Calculated properties

Y3MgAl2 [P4/mmm] | r2SCAN meta-GGA | color coordinate L* 82 | CIELAB a* -1 | color parameter b* 3 | C* 3